[PySCF (B3LYP-D4)] calculated (HF)(HCl)4 structure: binding energy per molecule = 15.9 kJ mol⁻¹, percentage of the interaction energy beyond two-body terms = 33.4 %, minimum energy to detach one molecule from the cluster = 34.9 kJ mol⁻¹
[counterpoise-corrected MP2/CBS with CCSD(T) correction for pairs and strains] (HF)2(H2S): binding energy per molecule = 16.6 kJ mol⁻¹